With PBEsol+DMFT, we obtain for intermetallic Zr3Fe2Rh in #123 a computed electronic band gap of 0.00 eV.
With HSE, we obtain for rhodium gallium oxide (RhGa2O6) in #58 a computed electronic band gap of 0.00 eV.